First-principles data

Within HSE06, LaS₂ (#71) is found to have a calculated band gap of 2.5 eV. Within r2SCAN, an Y substitutional on Sr in SrTi₄O₈ (#166) (site fraction 1/4) is found to have a lattice constant a of 5.893 Å, a lattice constant c of 17.56 Å, a mean distance from the doped site to its 6 nearest neighbours of 2.357 Å and a change in volume per atom of -2.687 %. Within r2SCAN, HfTiW₁₄ (#65) is found to have a density of states within about 0.4 eV of the Fermi level of 0.452 states/eV per atom. Hf₉Zr₃N₅F (#2) (two dopants in close proximity) was studied in PET-OMat-S (machine-learned potential), where its interaction energy of the pair (negative for attraction) equals -0.123 eV. Within HSE06, Ir substituting for Co (6-fold site) in Hf4Co7Ge6 (Im-3m) (1 in 14) is found to have a substitution energy of -1.8 eV. Within r2SCAN, Ti₄SiN₂ (#63) is found to have a lattice constant a of 3.146 Å, a lattice constant b of 10.14 Å and a lattice constant c of 10.61 Å. Within HISS, Pd substituting for Cu in Pt2CuZn (P4/mmm) (1 in 8) is found to have a density of states within about 0.4 eV of the Fermi level of 0.305 states/eV per atom. Within optPBE-vdW, an Ir substitutional on Zn (site 2 of 3) in Zn₃Mo₂O₉ (#11) (site fraction 1/6) is found to have a net spin moment of the cell of 1.001 μB and a largest spin moment on one atom of 0.713 μB. Within LDA, Zn substituting for Ga (site 2 of 5) in In3Ga5N4As4 (P3m1) (6.67% Zn) is found to have a calculated gap between filled and empty levels of 0.000 eV. Cr4Fe (I4/m) was studied in r2SCAN, where its density of states within about 0.4 eV of the Fermi level equals 0.839 states/eV per atom, its spin polarisation near the Fermi level equals 30.29 % and its largest spin moment on one atom equals 2.400 μB. the ZrPdIn₂(110) surface (#123) (film thickness 6.8 Å) was studied in r2SCAN, where its mean distance to the nearest neighbour equals 2.845 Å, its distance between the film's outermost nuclei equals 4.772 Å and its shortest distance between two atoms equals 2.729 Å. Within r2SCAN, a neutral vacant Te site (site 4 of 5) in Mo₃VS₃Te₅ (#1) (cell size N_atoms = 24) (remark: doubtful: the average over energy may be far from the value at the Fermi level itself, and can even change the other way) is found to have a density of states within about 0.4 eV of the Fermi level of 0.244 states/eV per atom. Within r²SCAN+D3(BJ)-ATM, a Sb substitutional on Se (3-fold site) in Bi₂Se₃O₁₀ (#15) (site fraction 1/6) is found to have a net spin moment of the cell of 1 μB and a largest spin moment on one atom of 0.154 μB. the Gd₂Si₂O₇(010) surface (#14) (film thickness 5.5 Å) was studied in PBEsol, where its electron affinity equals 3.3 eV. the In₄AlP₃Sb₂(100) surface (#119) (film thickness 8.6 Å) was studied in BEEF-vdW, where its ionization potential equals 4.9 eV. Within BEEF-vdW, a P substitutional on O (5-fold site) in Ca₂ZrO₄ (#55) (site fraction 1/16) is found to have a substitution energy of 7.6 eV.